Relaxed structures from a DFT study of a Si dangling bond (backed by two N and one O) near the interface of SiO2 on Si3N4

They can include metastable forms and reference structures, such as a clean host or a free molecule. Learned potentials proposed many of the starting structures, and made any amorphous part.

A reaction's end (H11N81O75Si97, charge +1, net moment 1 μB), relaxed in HSE06:
264
Lattice="11.3 0 0 0 11.3 0 0.0291 0.0511 25.4063" pbc="T T T"
Si 9.714 2.852 0.077
O 6.37 10.097 0.104
Si 6.883 8.56 0.214
N 1.779 6.458 0.32
Si 3.261 9.733 0.263
O 9.041 5.902 0.403
N 10.739 7.912 0.461
O 10.191 10.656 0.486
O 11.22 3.161 0.582
O 4.986 5.906 0.795
N 4.231 8.364 0.775
N 1.707 9.287 0.828
Si 1.096 2.041 0.984
N 3.844 11.142 1.04
Si 6.076 4.787 1.155
Si 5.58 10.909 1.228
N 8.587 2.938 1.319
Si 3.446 3.781 1.34
N 6.339 1.06 1.507
Si 10.038 6.671 1.454
O 2.491 2.509 1.675
N 5.065 3.496 1.749
N 6.649 7.913 1.803
N 11.211 5.541 2.026
Si 1.543 6.136 1.954
Si 10.506 11.112 2.044
Si 7.875 1.506 2.075
N 0.444 1.035 2.168
N 2.709 4.946 2.32
N 7.168 5.234 2.411
Si 5.074 8.422 2.352
N 8.926 0.261 2.522
Si 1.379 9.196 2.537
Si 5.584 2.129 2.669
N 5.274 10.065 2.749
Si 8.124 3.853 2.765
Si 3.827 11.029 2.843
N 9.157 7.131 2.911
N 11.096 9.758 2.876
Si 7.412 6.9 2.96
N 1.534 7.548 3.05
H 10.382 9.073 3.088
N 7.147 2.534 3.322
Si 10.989 4.679 3.498
H 3.569 7.013 3.46
N 2.43 10.226 3.454
N 4.367 1.268 3.598
N 4.417 7.514 3.663
Si 0.674 1.753 3.805
N 0.865 3.47 3.752
N 9.513 3.882 3.767
Si 2.384 4.26 3.848
H 9.727 2.007 4.216
N 10.417 1.294 4.413
Si 9.658 6.763 4.557
N 6.812 7.381 4.557
N 2.425 5.687 4.717
N 11.17 6.055 4.655
Si 1.367 6.948 4.716
N 1.965 1.169 4.814
N 3.438 3.539 4.972
Si 1.898 10.745 5.048
Si 3.542 1.876 5.063
N 8.441 5.601 5.106
Si 5.232 7.223 5.148
H 7.409 2.486 5.197
Si 9.01 4.07 5.473
N 0.33 10.448 5.635
Si 10.265 0.318 5.769
N 9.246 7.82 5.846
N 8.048 2.749 5.95
Si 7.771 6.885 5.918
Si 3.311 5.002 5.952
N 4.866 5.682 6.007
N 1.867 7.722 6.197
N 3.065 10.168 6.203
N 8.909 10.702 6.274
H 10.818 5.059 6.396
H 5.546 10.689 6.405
N 5.061 8.296 6.537
N 4.167 1.552 6.651
N 10.153 4.345 6.665
Si 3.355 8.551 6.787
Si 9.285 9.115 6.905
Si 4.273 11.152 6.949
N 10.738 0.878 7.284
Si 0.365 10.663 7.349
N 2.279 5.186 7.355
Si 5.784 5.292 7.427
N 6.991 6.578 7.387
Si 7.457 2.509 7.548
N 6.052 3.562 7.639
Si 1.833 6.811 7.73
N 7.684 9.184 7.738
Si 7.966 10.919 7.746
Si 6.317 8.158 7.849
N 6.782 0.891 7.903
N 10.766 9.312 7.928
N 1.628 0.231 8.124
Si 4.665 2.562 8.072
N 0.577 3.179 8.26
Si 10.245 3.815 8.251
N 3.167 7.712 8.312
Si 0.524 1.514 8.402
N 8.922 2.729 8.493
Si 1.951 4.084 8.619
N 4.204 10.861 8.674
N 4.896 5.563 8.841
N 3.256 3.102 8.866
N 0.581 6.971 8.92
Si 5.65 0.386 9.224
N 8.866 11.184 9.18
Si 0.24 8.627 9.285
Si 4.294 7.036 9.438
Si 2.584 10.989 9.419
N 5.612 8.168 9.458
Si 9.398 1.479 9.579
N 10.217 4.88 9.588
H 5.263 5 9.598
N 5.08 1.874 9.691
N 1.688 9.566 9.851
N 11.079 1.283 9.957
N 1.709 4.857 10.147
H 9.372 4.862 10.139
Si 0.246 5.765 10.191
N 6.456 10.669 10.288
Si 3.552 2.313 10.405
N 2.397 1.01 10.652
Si 8.041 11.202 10.674
Si 5.871 9.156 10.842
N 10.902 8.698 10.874
N 8.431 1.6 10.97
N 3.862 6.508 11.028
H 8.795 7.059 11.028
Si 2.923 5.037 11.342
Si 0.64 0.875 11.363
Si 1.171 9.226 11.451
N 3.65 3.484 11.707
N 11.168 6.274 11.825
Si 9.969 7.557 11.757
O 7.061 8.768 11.911
N 4.482 9.175 11.916
N 8.702 10.785 12.227
Si 3.763 7.648 12.317
N 0.943 10.691 12.259
N 2.036 8.033 12.392
Si 9.069 1.199 12.485
N 10.78 1.612 12.589
O 2.227 5.432 12.767
Si 1.149 6.632 12.923
O 5.567 4.741 12.959
Si 7.447 9.954 13
N 6.092 11.071 13.034
Si 4.488 3.537 13.269
N 9.607 8.174 13.313
Si 4.624 10.241 13.319
H 10.18 8.983 13.524
O 3.269 11.106 13.508
O 8.012 1.677 13.648
O 5.369 2.242 13.613
N 4.646 7.066 13.76
Si 1.705 10.751 13.778
Si 5.997 5.972 13.919
O 7.442 6.764 13.883
Si 6.495 1.161 13.954
Si 0.087 1.878 14.143
O 1.077 3.137 14.297
O 0.833 6.893 14.504
Si 8.409 7.943 14.514
O 0.969 0.601 14.596
O 3.537 3.731 14.618
N 7.581 9.451 14.649
O 1.479 9.443 14.67
N 4.864 9.558 14.91
O 10.186 2.013 15.197
O 6.204 5.181 15.33
Si 4.512 7.934 15.251
Si 1.515 8.038 15.446
O 6.407 0.542 15.469
Si 2.202 3.302 15.466
Si 6.305 10.204 15.635
O 3.036 7.664 15.826
O 9.107 7.742 15.958
O 2.41 1.878 16.27
O 5.608 7.404 16.351
O 1.521 4.36 16.553
Si 6.32 5.981 16.723
Si 10.218 1.913 16.798
O 10.494 5.8 16.89
O 0.803 8.245 16.875
O 8.765 1.428 17.247
O 0.097 0.944 17.299
Si 9.284 6.801 17.256
O 6.202 9.977 17.255
Si 1.7 0.877 17.381
Si 0.158 4.628 17.437
O 7.802 6.125 17.37
O 10.51 3.337 17.456
O 1.982 10.555 17.49
O 5.465 5.107 17.741
Si 1.231 9.233 18.097
O 4.701 2.74 18.348
Si 7.97 1.76 18.596
O 7.283 3.223 18.553
O 2.284 1.531 18.747
Si 5.804 3.871 18.701
O 9.653 7.527 18.68
Si 5.863 10.731 18.653
O 4.401 0.11 18.789
O 6.843 0.674 18.823
O 11.131 9.685 18.784
O 0.442 4.966 18.988
Si 3.851 1.599 19.121
O 2.101 8.347 19.176
Si 9.997 8.846 19.574
O 9.009 1.557 19.817
O 8.591 9.601 19.799
O 6.064 9.78 19.966
O 5.735 4.556 20.159
O 3.84 6.518 20.2
Si 2.51 7.427 20.459
Si 0.709 4.926 20.565
O 3.939 2.097 20.655
O 1.787 3.749 20.797
O 1.312 6.397 20.919
Si 7.398 9.781 20.888
Si 4.844 5.557 21.052
O 10.586 8.755 21.107
Si 8.946 0.957 21.308
Si 3.14 3.202 21.503
O 10.638 4.539 21.476
O 10.258 0.084 21.647
O 7.68 11.254 21.579
O 2.886 8.41 21.7
O 3.983 4.511 21.947
O 5.825 6.453 21.953
O 7.354 8.59 22.008
O 8.949 2.37 22.168
Si 10.871 9.978 22.163
O 1.159 10.26 22.335
Si 10.095 3.438 22.538
O 2.717 2.395 22.815
Si 6.852 7.286 22.856
Si 2.21 9.186 22.933
O 11.321 2.586 23.081
O 8.099 6.248 23.259
O 10.228 9.567 23.586
Si 1.488 2.859 23.708
O 1.478 4.544 23.74
O 1.285 8.139 23.768
O 3.682 6.495 24.004
O 3.258 9.801 24.019
O 9.398 4.052 24.095
N 6.152 7.677 24.373
Si 8.295 5.324 24.563
Si 2.538 5.466 24.581
H 9.605 1.626 24.792
O 1.574 1.744 24.89
O 6.942 4.649 25.13
Si 4.709 7.135 25.118
Si 9.928 9.297 25.142
O 3.344 4.195 25.197
O 8.444 8.731 25.231
Si 1.087 8 25.36

A reaction's end (H11N81O75Si97, charge +1, net moment 1 μB), relaxed in HSE06:
264
Lattice="11.3 0 0 0 11.3 0 0.0291 0.0511 25.4063" pbc="T T T"
Si 9.746 2.826 0.053
O 6.325 10.106 0.088
Si 6.879 8.584 0.215
N 1.771 6.469 0.315
Si 3.24 9.73 0.264
O 9.027 5.914 0.393
N 10.723 7.926 0.445
O 10.309 10.696 0.399
O 11.23 3.217 0.587
O 4.99 5.916 0.789
N 4.22 8.368 0.776
N 1.692 9.286 0.829
Si 1.078 2.065 1.005
N 3.803 11.145 1.041
Si 6.07 4.788 1.148
Si 5.535 10.922 1.207
N 8.605 2.874 1.294
Si 3.431 3.795 1.343
Si 10.028 6.684 1.441
N 6.278 1.078 1.483
O 2.479 2.52 1.69
N 5.048 3.515 1.753
N 6.645 7.926 1.805
Si 7.831 1.48 2.022
N 11.205 5.563 2.015
Si 1.536 6.156 1.951
Si 10.486 11.121 1.985
N 0.372 1.083 2.186
N 2.705 4.969 2.317
Si 5.066 8.431 2.349
N 8.861 0.21 2.428
N 7.18 5.224 2.392
Si 1.353 9.212 2.536
Si 5.559 2.142 2.662
Si 8.127 3.83 2.745
N 5.26 10.08 2.74
Si 3.804 11.04 2.844
N 9.151 7.143 2.904
N 11.055 9.774 2.853
Si 7.409 6.893 2.95
H 10.359 9.058 3.025
N 1.52 7.566 3.052
H 8.436 10.863 3.084
N 7.137 2.522 3.288
Si 10.987 4.692 3.482
H 3.563 7.029 3.464
N 2.401 10.246 3.453
N 4.353 1.275 3.6
N 0.871 3.498 3.743
N 9.513 3.892 3.736
N 4.415 7.525 3.664
Si 0.648 1.788 3.841
Si 2.385 4.281 3.846
H 9.658 1.836 4.129
N 10.452 1.38 4.537
N 11.17 6.063 4.647
Si 9.656 6.763 4.551
N 6.813 7.369 4.55
N 2.433 5.707 4.718
Si 1.363 6.959 4.717
N 1.956 1.185 4.821
N 3.436 3.551 4.969
Si 3.533 1.887 5.065
N 8.453 5.594 5.106
Si 5.232 7.224 5.146
Si 1.89 10.762 5.059
H 7.38 2.501 5.197
Si 9.022 4.051 5.449
N 0.334 10.456 5.663
Si 10.284 0.341 5.814
N 9.241 7.826 5.836
N 8.031 2.756 5.939
Si 7.774 6.875 5.914
Si 3.312 5.01 5.953
N 4.869 5.684 6.007
N 1.864 7.73 6.2
N 3.072 10.175 6.194
N 8.914 10.71 6.27
H 10.835 5.031 6.373
H 5.55 10.697 6.401
N 5.063 8.3 6.533
N 10.168 4.32 6.643
N 4.167 1.559 6.651
Si 3.356 8.557 6.784
Si 9.287 9.115 6.902
Si 4.276 11.158 6.947
N 10.732 0.853 7.348
N 2.279 5.188 7.354
Si 5.787 5.292 7.426
N 6.994 6.578 7.384
Si 0.369 10.651 7.377
Si 7.46 2.511 7.543
N 6.055 3.564 7.642
Si 1.836 6.814 7.731
N 7.684 9.186 7.729
Si 7.968 10.92 7.746
Si 6.319 8.159 7.845
N 6.786 0.892 7.902
N 10.763 9.297 7.936
N 1.643 0.224 8.132
Si 4.669 2.564 8.074
Si 10.254 3.804 8.234
N 0.588 3.169 8.257
N 3.171 7.716 8.309
Si 0.543 1.506 8.425
N 8.927 2.722 8.484
Si 1.956 4.082 8.618
N 4.212 10.859 8.672
N 4.898 5.565 8.839
N 3.261 3.103 8.869
N 0.588 6.967 8.925
Si 5.655 0.385 9.223
N 8.868 11.175 9.182
Si 0.24 8.618 9.292
Si 4.296 7.038 9.436
Si 2.595 10.982 9.427
N 5.616 8.168 9.456
Si 9.41 1.469 9.571
N 10.222 4.872 9.572
H 5.263 5.001 9.596
N 5.084 1.872 9.691
N 1.691 9.562 9.856
N 11.089 1.281 9.973
N 1.711 4.85 10.148
H 9.371 4.858 10.114
Si 0.247 5.755 10.189
N 6.459 10.669 10.29
Si 3.557 2.31 10.407
N 2.406 1.005 10.658
Si 8.044 11.201 10.674
Si 5.873 9.155 10.841
N 10.903 8.694 10.881
N 8.442 1.597 10.965
N 3.863 6.506 11.026
H 8.797 7.053 11.026
Si 2.926 5.033 11.34
Si 0.646 0.871 11.376
Si 1.172 9.222 11.456
N 3.653 3.481 11.708
N 11.168 6.266 11.823
Si 9.97 7.549 11.758
O 7.062 8.765 11.911
N 4.482 9.175 11.914
N 8.703 10.784 12.228
Si 3.765 7.645 12.315
N 0.948 10.686 12.266
N 2.037 8.027 12.393
Si 9.073 1.198 12.483
N 10.784 1.607 12.598
O 2.229 5.426 12.766
Si 1.151 6.625 12.921
O 5.568 4.737 12.957
Si 7.448 9.951 12.999
N 6.093 11.069 13.034
Si 4.49 3.533 13.27
N 9.607 8.168 13.312
Si 4.625 10.24 13.318
H 10.179 8.978 13.523
O 3.27 11.106 13.513
O 8.014 1.677 13.644
O 5.37 2.239 13.614
N 4.648 7.064 13.758
Si 1.708 10.747 13.785
Si 5.996 5.967 13.918
O 7.442 6.758 13.882
Si 6.497 1.159 13.952
Si 0.089 1.873 14.151
O 1.083 3.129 14.298
O 0.834 6.885 14.502
Si 8.408 7.938 14.512
O 0.967 0.593 14.606
O 3.54 3.727 14.62
N 7.581 9.447 14.647
O 1.485 9.436 14.672
N 4.865 9.555 14.908
O 10.188 2.017 15.203
Si 4.514 7.93 15.248
O 6.199 5.176 15.329
Si 1.519 8.028 15.444
O 6.41 0.539 15.468
Si 2.205 3.297 15.468
Si 6.305 10.201 15.633
O 3.039 7.654 15.825
O 9.104 7.735 15.956
O 2.411 1.874 16.274
O 5.612 7.402 16.348
O 1.522 4.356 16.552
Si 6.317 5.976 16.721
Si 10.218 1.912 16.804
O 10.492 5.79 16.885
O 0.805 8.235 16.872
O 8.762 1.432 17.247
O 0.094 0.938 17.3
Si 9.282 6.791 17.25
O 6.198 9.976 17.253
Si 1.698 0.872 17.383
Si 0.16 4.625 17.438
O 7.801 6.114 17.367
O 10.516 3.332 17.469
O 1.981 10.55 17.488
O 5.457 5.109 17.741
Si 1.226 9.228 18.091
O 4.689 2.744 18.359
Si 7.963 1.763 18.594
O 7.273 3.225 18.551
Si 5.858 10.732 18.649
Si 5.795 3.874 18.704
O 9.649 7.519 18.672
O 4.397 0.111 18.787
O 6.838 0.675 18.819
O 2.276 1.526 18.751
O 11.12 9.684 18.762
O 0.447 4.972 18.986
Si 3.843 1.597 19.128
O 2.089 8.345 19.178
Si 9.992 8.842 19.557
O 8.999 1.566 19.817
O 8.586 9.595 19.791
O 6.058 9.779 19.961
O 5.73 4.561 20.162
O 3.83 6.514 20.203
Si 2.5 7.425 20.46
Si 0.707 4.922 20.564
O 3.93 2.087 20.665
O 1.784 3.744 20.796
O 1.306 6.392 20.926
Si 7.394 9.78 20.88
Si 4.834 5.556 21.057
O 10.594 8.75 21.083
Si 8.942 0.955 21.303
Si 3.131 3.195 21.51
O 10.636 4.527 21.469
O 10.257 0.082 21.624
O 7.678 11.25 21.573
O 2.878 8.411 21.699
O 3.977 4.504 21.951
O 5.808 6.457 21.96
O 7.346 8.59 22.001
Si 10.865 9.974 22.141
O 8.945 2.361 22.174
O 1.15 10.262 22.331
Si 10.085 3.437 22.538
O 2.7 2.393 22.824
Si 6.843 7.292 22.853
Si 2.2 9.189 22.929
O 11.304 2.587 23.109
O 8.088 6.253 23.253
O 10.196 9.542 23.543
Si 1.478 2.866 23.722
O 1.474 4.553 23.734
O 1.272 8.144 23.763
O 3.681 6.503 24.004
O 3.245 9.801 24.02
O 9.393 4.069 24.073
N 6.158 7.688 24.376
Si 8.287 5.325 24.554
Si 2.532 5.476 24.577
O 1.561 1.759 24.912
O 6.942 4.637 25.127
Si 4.71 7.145 25.116
Si 9.94 9.329 25.115
O 3.332 4.203 25.198
O 8.444 8.815 25.274
Si 1.073 8.005 25.354
